Compound & Symmetry & Functional & Result & experiment \\
\hline
C$_{14}$H$_{9}$IN$_{2}$ & P$\bar{1}$ & r2SCAN+rVV10 & atomic volume 11 Å³ per atom & - \\
TiNaCs$_{2}$F$_{6}$ & C2/m & HSE06 & computed energy band gap 3.2 eV & - \\
NbSe3 & P21/m & r2SCAN+rVV10 & average imaginary part of the interband relative permittivity (800–2500 nm) 7.9 & - \\
Sc$_{5}$Ge$_{2}$Sb & I4/mcm & r2SCAN & Ge magnetic moment -0.03 μB; Sb magnetic moment -0.05 μB & - \\
KOsF6 & R-3 & r2SCAN+SOC & magnetic anisotropy energy density -8.72 MJ/m³; magnetocrystalline energy -6.4 meV per magnetic atom & - \\
SnZrHfN & P$\bar{6}$m2 & r2SCAN & interband contribution to ε$_{2}$ at 3 eV 13; interband contribution to ε$_{2}$ at 5 eV 8.7 & - \\
La12MgCu5 & Immm & r2SCAN & atomic volume 30 Å³ per atom & - \\
NpLiBr$_{4}$ & Imma & r2SCAN+rVV10 & formation enthalpy -1.8 eV/atom & - \\
K4Ac3NpS8 & R-3m & r2SCAN+rVV10 & m$_{e}$* (DOS) 0.37 m_e; effective density of states in the conduction band at 300 K 5.5e+18 per cm³; energy separation to the next conduction band of the same spin 0.09 eV; separation between the spin-up and spin-down conduction band minima 0.16 eV; hole effective mass m$_{h}$* 4.6 m_e; hole density-of-states effective mass 5.1 m_e & - \\
PbSrBa$_{2}$S$_{4}$ & Imma & r2SCAN+rVV10 & average QTAIM atomic volume of Ba 26.9 Å3; average QTAIM atomic volume of Sr 19.3 Å3; average QTAIM atomic volume of Pb 26.0 Å3; average QTAIM atomic volume of S 34.4 Å3 & - \\
Ca$_{3}$GeTe$_{4}$ & Pmn2$_{1}$ & r2SCAN+rVV10 & second-order elastic constant C$_{44}$ 16.2 GPa; second-order elastic constant C$_{55}$ 16.5 GPa; second-order elastic constant C$_{66}$ 16.5 GPa & - \\
In$_{2}$AgIr$_{2}$La$_{5}$ & P4/mbm & r2SCAN & average QTAIM atomic volume of La 24.6 Å3; average QTAIM atomic volume of Ir 28.7 Å3; average QTAIM atomic volume of Ag 32.4 Å3; average QTAIM atomic volume of In 37.6 Å3 & - \\
BeCdSe$_{2}$ & P$\bar{4}$m2 & r2SCAN+SOC & valence-band spin-splitting energy 0.00 meV; conduction-electron spin splitting 0.00 meV; spin-splitting coefficient α$_{CB}$ 0.06 eV Å & - \\
AlCu$_{4}$Zr & P6/mmm & r2SCAN & R(450 nm) 47 %; R(550 nm) 43 %; R(633 nm) 59 %; R(650 nm) 62 % & - \\
Ga$_{2}$WZr$_{6}$ & P$\bar{6}$2m & r2SCAN & R(450 nm) 50 %; R(550 nm) 54 %; R(633 nm) 54 %; R(650 nm) 54 % & - \\
InGaSn5 & P4/mmm & r2SCAN & interband contribution to ε$_{2}$ at 3 eV 8.6; interband contribution to ε$_{2}$ at 5 eV 1.7 & - \\
Sn$_{2}$GaZn$_{2}$Ag$_{7}$ & Cmmm & r2SCAN & 400–700 nm absorption cross section per volume of a sphere in water in the small-particle limit 16 μm²/μm³; 700–1350 nm absorption cross section per volume of a sphere in water in the small-particle limit 2.2 μm²/μm³ & - \\
HgMg & Pm$\bar{3}$m & r2SCAN & second-order elastic constant C$_{11}$ 61.8 GPa; second-order elastic constant C$_{12}$ 53.6 GPa; second-order elastic constant C$_{44}$ 25.8 GPa & - \\
AgB$_{4}$O$_{6}$F & C2 & GW (G0W0@r2SCAN) & computed energy band gap 7.0 eV & - \\
Zn$_{4}$Rh$_{2}$Ca$_{3}$ & C2/m & r2SCAN & unscreened Drude plasma frequency ħω_p 3.85 eV; lowest of the three principal unscreened plasma energies 3.07 eV; energy of the lowest-lying plasmon 11.26 eV; −Re(ε)/Im(ε) at a wavelength of 633 nm 0.39; solar energy absorption of an opaque layer 38 %; daylight transmission at 10 nm thickness 30 % & - \\
ZrHg$_{2}$S$_{2}$ & P$\bar{3}$m1 & r2SCAN+rVV10 & in-plane (ab) electron effective mass 0.32 m_e; conduction-band effective mass along c 1.8 m_e & - \\
VZnLa$_{2}$O$_{6}$ & P2$_{1}$/c & r2SCAN+U & splitting between the top valence band and the next same-spin band 0.00 eV & - \\
K4MnCl6 & Im-3m & r2SCAN+U+rVV10 shifted to the HSE06 gap & long-wavelength refractive index 1.57; electronic part of the relative permittivity (ε$_{el}$) 2.46; refractive index at a wavelength of 589 nm 1.59; reciprocal dispersive power 45; direct absorption edge (α = 1 μm⁻¹) 6.07 eV; computed onset–gap separation (E$_{onset}$ − E$_{gap}$) 1.17 eV & K4MnCl6 (chloromanganokalite, R-3c): refractive index = 1.59 (single crystal, at 589 nm, mean index, natural mineral) \\
W$_{2}$Sc$_{4}$Si$_{3}$C$_{3}$ & C2/c & r2SCAN & Sc-3d N(E$_{F}$) per eV per Sc atom 0.36; W-5d N(E$_{F}$) per eV per W atom 0.54; Si-3p N(E$_{F}$) per eV per Si atom 0.19; C-2p N(E$_{F}$) per eV per C atom 0.071 & - \\